tungsten phosphide (WP) in P63/mmc, No. 194 by r2SCAN (remark: doubtful: it includes the strain energy of another functional's geometry) → ΔE relative to the WC-type structure 80.86 meV atom⁻¹